Computed values

Crystal & Symmetry & Functional & Result \\
\hline
hexagonal LiBH$_4$ & - & r2SCAN meta-GGA & electron density-of-states effective mass 3.8 m0; conduction band effective density of states N$_c$ at 300 K 1.9e+20 cm^-3; E$_{CB2}$ − E$_{CB1}$ 0.26 eV; effective hole mass 2.3 m0; DOS effective mass m*$_{DOS}$ (holes) 9.3 m0; N$_v$ at 300 K 7.2e+20 cm^-3 \\
Ni5CuGe2 & Pbam & r2SCAN meta-GGA & principal component of the electric field gradient at the copper site -5.24 ×10²¹ V/m²; asymmetry parameter η of the Cu EFG tensor 0.09; unsigned quadrupole coupling constant (QCC) of Cu 27.9 MHz; highest zero-field quadrupole resonance frequency of the Cu nuclei 14.0 MHz; principal component of the electric field gradient at the germanium site -1.29 ×10²¹ V/m²; asymmetry parameter η of the Ge EFG tensor 0.51 \\
Zn(H$_2$PO$_4$)$_2$·2H$_2$O & P2$_1$/c & HSE06 hybrid DFT & computed band-gap energy 7.05 eV \\
SnCuNiSc & F$\bar{4}$3m & r2SCAN meta-GGA & ħω_p 3.87 eV; root mean square (RMS) electron velocity on the Fermi surface 4.96 ×10⁵ m/s; λ × ρ$_0$ 16.5 ×10⁻¹⁶ Ω m² \\
V$_2$Sr$_4$O$_9$ & P$\bar{3}$c1 & r2SCAN meta-GGA & crystallographic density D$_x$ 4.66 g cm⁻³ \\
RuLuH$_4$ & Ama2 & r2SCAN meta-GGA & volume per atom 8.5 Å³/atom \\
U$_3$BiN$_4$ & P4/mmm & r2SCAN meta-GGA & optical reflectivity R at 450 nm 41 %; optical reflectivity R at 550 nm 42 %; optical reflectivity R at 633 nm 43 %; optical reflectivity R at 650 nm 43 % \\
In$_5$Au$_6$Ca & C2/m & r2SCAN meta-GGA & width of the hyperbolic region 0.00 eV; mean imaginary dielectric constant ε₂ due to interband transitions at wavelengths of 800 to 2500 nm 63 \\